Calculated properties

compound; case; method; remark; result
a-SiO2 with an OH site density of 4.1 sites/nm²; "reaction O-H* + Ru(tmm)(CO)3 → O-Ru(CO)3(tmm·H)* (Ru(tmm)(CO)3 = tricarbonyl(trimethylenemethane)ruthenium) at a full inhibitor layer of acetic acid (bound by AcOH + OH* → C2H3O2* + H2O; 3.4 per nm²), A = 1.45 nm², P = 10 Pa"; transition-state theory on ωB97M-V//r2SCAN+rVV10; "not checked against measurements; an unconfirmed saddle; one patch of a glass that a learned potential made; the product can fall back, so it assumes a further step that takes 1 s; the slab has a lower form; with estimated vibrations"; "log10(net TOF / s⁻¹) at 150 °C, without competing reactions -22.5; log10(net TOF / s⁻¹) at 250 °C, without competing reactions -20.9; log10(net TOF / s⁻¹) at 350 °C, without competing reactions -19.9"
O-terminated TiN(111) with 1 ML O on the sites of the next N layer and H on 1/3 of the O atoms; reaction O-H* + WF6 → O-WF5* + HF, A = 0.93 nm², P = 10 Pa; transition-state theory on rev-vdW-DF2//r2SCAN+rVV10; "this method missed its lab check on sticking probabilities; crowded by its periodic images; the adsorbed molecule is an ion"; "log10(net TOF / s⁻¹) at 150 °C, without competing reactions -0.7; log10(net TOF / s⁻¹) at 250 °C, without competing reactions -0.5; log10(net TOF / s⁻¹) at 350 °C, without competing reactions -0.4; log10(net TOF / s⁻¹) at 450 °C, without competing reactions -0.3"